When tetragonal Mn2DySi2 (I4/mmm, No. 139) is calculated with r2SCAN, the formation energy from the elements is -0.64 eV atom⁻¹.
When a neutral vacant Te site (Va_Te) in tetragonal InMg2AgTe4 (I-42m, No. 121) is calculated with r2SCAN+rVV10, the change in total supercell magnetisation on introducing a vacancy is 0.00 μ_B.